## Cu2AlSe2S (Cc)
r²SCAN results
remark: without LO-TO splitting
maximum zone-center phonon frequency (no LO-TO splitting): 403 cm-1